α-cristobalite SiO2(101) surface with 4.9 single silanol groups per nm², C atom (in C5H12CuNO; bonded to 3 H and N; 2.8 Å above the adsorbate-free surface's top heavy atom) of the adsorbed product of the step O-H* + Cu(dmap)2 → O-Cu(dmap)* + Hdmap (dmap = 1-dimethylamino-2-propoxo), coverage 0.61 per nm² / HSE06 ΔSCF on r2SCAN+rVV10 geometries (remark: not checked against measurements; the product may have lower forms) / core-level C 1s binding-energy shift (relative to C bonded to 4 H in gaseous CH4): 1.45 eV
bare Cu(111), C atom (bonded to H and 2 C) of intact adsorbed 2,2,6,6-tetramethyl-3,5-heptanedione (enol), coverage 0.67 per nm² / PBEsol ΔSCF on r2SCAN+rVV10 geometries (remark: not checked against measurements) / core-level C 1s binding-energy shift (relative to C bonded to H and 2 C in gaseous Hthd, after adding the adsorbate-free surface's work function): -0.62 eV
hydroxylated m-HfO2(-111) surface with terminal OH, bridging OH and H2O coverages of 2.3, 2.3 and 2.3 nm⁻², C atom (in C2H7N, which has no bond to the surface; bonded to 3 H and N; one of 2 alike) of reacted Hf(NMe2)4 (split into C6H19HfN3 (with H from the slab, on Hf and O) and C2H7N (with H from the slab, with no bond to the surface)), coverage 0.76 per nm² / HSE06 ΔSCF on r2SCAN+rVV10 geometries (remark: not checked against measurements; other products may be lower) / core-level C 1s binding-energy shift (relative to C bonded to 3 H and N in gaseous Hf(NMe2)4, a mean over 8 such atoms): 0.34 eV
NiSi(010) (clean surface, Pnma indexing, b = shortest axis), C atom (bonded to H and 2 C, and to Ni of the surface; one of 2 alike) of intact adsorbed aniline, coverage 0.89 per nm² / r2SCAN ΔSCF on r2SCAN+rVV10 geometries (remark: not checked against measurements; the thin slab distorts; the surface is metastable, as it has a lower form) / core-level C 1s binding-energy shift (relative to C bonded to H and 2 C in gaseous aniline, a mean over 2 such atoms, after adding the adsorbate-free surface's work function): -0.72 eV / initial-state part of the C 1s shift (relative to C bonded to H and 2 C in gaseous aniline, a mean over 2 such atoms, after adding the adsorbate-free surface's work function): 2.00 eV / final-state (screening) part of the C 1s shift (relative to C bonded to H and 2 C in gaseous aniline, a mean over 2 such atoms, after adding the adsorbate-free surface's work function): -2.72 eV
bare (111)-oriented aluminum surface, C atom (in C2H5; bonded to 3 H and C; one of 2 alike) of the adsorbed product of the step ZnEt* → Zn* + Et* (earlier: ZnEt2 dissociates at its bond to Et), coverage 0.91 per nm² / RPBE ΔSCF on r2SCAN+rVV10 geometries (remark: not checked against measurements; the product may have lower forms) / core-level C 1s binding-energy shift (relative to C bonded to 3 H and C in gaseous ZnEt2, after adding the adsorbate-free surface's work function): -1.85 eV
bare wurtzite ZnO(10-10), C atom (in C4H12NSi; bonded to 3 H and C; one of 2 alike) of the adsorbed product of the step SiH2(NEt2)2 → SiH2(NEt2)* + NEt2*, coverage 0.75 per nm² / HSE06 ΔSCF on r2SCAN+rVV10 geometries (remark: not checked against measurements; the product may have lower forms) / core-level C 1s binding-energy shift (relative to C bonded to 3 H and C in gaseous SiH2(NEt2)2): 0.19 eV
bare zinc-blende ZnS(110), C atom (bonded to 3 H and C) of intact adsorbed EtOH, coverage 0.82 per nm² / HSE06 ΔSCF on r2SCAN+rVV10 geometries (remark: not checked against measurements) / core-level C 1s binding-energy shift (relative to C bonded to 3 H and C in gaseous EtOH): -0.10 eV
a-Al2O3 (7.2 OH/nm²), C atom (bonded to 3 H and N; one of 4 alike) of intact adsorbed Zr(NEtMe)4, coverage 0.45 per nm² / PBEsol ΔSCF on r2SCAN+rVV10 geometries (remark: not checked against measurements; one small patch, and a learned potential made the glass; the surface is metastable, as it has a lower form; at best metastable, as a reacted form is lower; a bond of the surface opens) / core-level C 1s binding-energy shift (relative to C bonded to 3 H and N in gaseous Zr(NEtMe)4, a mean over 4 such atoms): -0.31 eV
hydroxylated (0001) surface of hexagonal La2O3 with 10.0 OH groups per nm², C atom (in C6H16N2Zr; bonded to 3 H and N; one of 2 alike) of the adsorbed product of the step O-H* + O-Zr(NEtMe)3* → (O)2Zr(NEtMe)2* + HNEtMe (earlier: Zr(NEtMe)4 binds at O-H and loses NEtMe as HNEtMe), coverage 0.83 per nm² / r2SCAN ΔSCF on r2SCAN+rVV10 geometries (remark: not checked against measurements; one of several forms of this termination; the surface is metastable, as it has a lower form; the product may have lower forms; a little less sure, as it converged slowly) / core-level C 1s binding-energy shift (relative to C bonded to 3 H and N in gaseous Zr(NEtMe)4, a mean over 4 such atoms): -1.74 eV / final-state (screening) part of the C 1s shift (relative to C bonded to 3 H and N in gaseous Zr(NEtMe)4, a mean over 4 such atoms): -0.77 eV
bare (110)-oriented tantalum surface, C atom (in CH3; bonded to 3 H, and to 3 Ta of the surface; one of 2 alike) of reacted GaMe3 (split into CH3Ga (on Ta) and 2 × CH3 (on Ta)), coverage 0.81 per nm² / RPBE ΔSCF on r2SCAN+rVV10 geometries (remark: not checked against measurements; other products may be lower) / core-level C 1s binding-energy shift (relative to C bonded to 3 H and Ga in gaseous GaMe3, after adding the adsorbate-free surface's work function): -0.58 eV
bare β-Si3N4(0001), C atom (in C4H10AlO; bonded to 3 H and C; one of 2 alike) of the adsorbed product of the step AlMe2(OiPr) → AlMe(OiPr)* + Me*, coverage 0.67 per nm² / r2SCAN ΔSCF on r2SCAN+rVV10 geometries (remark: not checked against measurements; the surface is metastable, as it has a lower form; the product may have lower forms) / core-level C 1s binding-energy shift (relative to C bonded to 3 H and C in gaseous AlMe2(OiPr)): 0.32 eV / initial-state part of the C 1s shift (relative to C bonded to 3 H and C in gaseous AlMe2(OiPr)): 1.27 eV / final-state (screening) part of the C 1s shift (relative to C bonded to 3 H and C in gaseous AlMe2(OiPr)): -0.95 eV
bare AlN(10-10), C atom (bonded to O and 2 C) of intact adsorbed hexafluoroacetylacetone (enol), coverage 1.08 per nm² / PBEsol ΔSCF on r2SCAN+rVV10 geometries (remark: not checked against measurements; at best metastable, as a reacted form is lower; less sure, as electrons probably drifted into a level that the hole pulls down) / core-level C 1s binding-energy shift (relative to C bonded to O and 2 C in gaseous Hhfac, 1.23, 1.43 and 1.54 Å from its heavy neighbours): -2.58 eV